* gaseous CFI3, name: fluorotriiodomethane: ωB97M-V//ωB97X-D3(BJ) (remark: not checked against measurements) adiabatic IP (cation undergoes rearrangement) 9.21 eV, vertical EA 1.12 eV, adiabatic electron affinity EA_ad 1.89 eV, vertical detachment energy of the anion 2.32 eV
* gaseous GaMe2(NEtMe), name: (ethylmethylamido)dimethylgallium: PBE0-D3(BJ)//ωB97X-D3(BJ) (remark: not checked against measurements) first adiabatic ionization energy 7.17 eV
* gaseous BBr2(OMe2), name: dibromo(dimethyl ether)boron: ωB97M-V//ωB97X-D3(BJ) (remark: not checked against measurements) first adiabatic ionization energy 5.19 eV
* gaseous BMeI, name: iodo(methyl)boron: PBE0-D3(BJ)//ωB97X-D3(BJ) first adiabatic ionization energy 6.58 eV
* gaseous BEt, name: ethylboron: B2GP-PLYP-D3(BJ)//ωB97X-D3(BJ) (remark: not checked against measurements) adiabatic IP (cation undergoes rearrangement) 8.39 eV
* gaseous GaH2(NEt2), name: (diethylamido)dihydridogallium: r2SCAN-D4//ωB97X-D3(BJ) (remark: not checked against measurements) first adiabatic ionization energy 7.53 eV
* gaseous OF, name: oxygen monofluoride: PBE0-D3(BJ)//ωB97X-D3(BJ) first adiabatic ionization energy 12.62 eV
* gaseous RuF2Cl, name: chlorodifluororuthenium: PBE0-D3(BJ)//ωB97X-D3(BJ) (remark: not checked against measurements; a ground state's spin is unsure) first adiabatic ionization energy 10.20 eV
* gaseous CF2I2, name: difluorodiiodomethane: CCSD(T)//ωB97X-D3(BJ) (remark: not checked against measurements) adiabatic IP (cation undergoes rearrangement) 9.55 eV, vertical EA 0.66 eV, adiabatic electron affinity EA_ad 1.65 eV, vertical detachment energy of the anion 2.52 eV
* gaseous RuO, name: ruthenium monoxide: ωB97M-V//ωB97X-D3(BJ) (remark: not checked against measurements; a ground state's spin is unsure) first adiabatic ionization energy 8.33 eV
* gaseous CBr, name: bromomethylidyne radical: r2SCAN-D4//ωB97X-D3(BJ) first adiabatic ionization energy 8.93 eV
* gaseous ZnFBr, name: bromofluorozinc: CCSD(T)//ωB97X-D3(BJ) (remark: not checked against measurements) first adiabatic ionization energy 11.16 eV, vertical EA 0.35 eV, adiabatic electron affinity EA_ad 1.01 eV, vertical detachment energy of the anion 2.27 eV
* gaseous AcOnBu, name: butyl acetate: PBE0-D3(BJ)//ωB97X-D3(BJ) (remark: not checked against measurements) adiabatic IP (cation undergoes rearrangement) 8.67 eV
* gaseous MoO3, name: molybdenum trioxide: PBE0-D3(BJ)//ωB97X-D3(BJ) first adiabatic ionization energy 10.93 eV
* gaseous ZnMe(iBu), name: isobutyl(methyl)zinc: PBE0-D3(BJ)//ωB97X-D3(BJ) (remark: not checked against measurements) first adiabatic ionization energy 8.14 eV
* gaseous Mo(CO)4(NMe3), name: tetracarbonyl(trimethylamine)molybdenum: ωB97M-V//ωB97X-D3(BJ) (remark: not checked against measurements; far from the other functionals) adiabatic IP (cation undergoes rearrangement) 6.83 eV